At the HSE06 level, B on Si's site next to Se on Si's site in diamond cubic Si [Fd-3m] (charge 0, spin 1/2, about Cs symmetry, nucleus: Si with 4 Si at 2.36 Å, 8.07 Å from the atom with the most spin, mean of 2 alike) (remark: probably depends on the cell's size; the isotropic part lacks core polarization) shows an isotropic ²⁹Si hyperfine coupling a of -13.5 MHz and an axial ²⁹Si hyperfine coupling b (A∥ = a + 2b) of -0.34 MHz.
According to r2SCAN on HSE06 geometries, the complex formed by a Mg-for-Si substitution and a B-for-C substitution in 4H-carborundum [No. 186] (4H polytype, charge 0, spin 1/2, on the hexagonal site of Si and the quasi-cubic site of C, about C1 symmetry, nucleus: Si with 4 C at 1.86 to 1.89 Å, 1.86 Å from the atom with the most spin, the higher in isotropic coupling's size of 2 such) (remark: this charge is never the stable one; the isotropic part lacks core polarization) has an isotropic ²⁹Si hyperfine coupling a of 23.8 MHz and an axial ²⁹Si hyperfine coupling b (A∥ = a + 2b) of -0.88 MHz.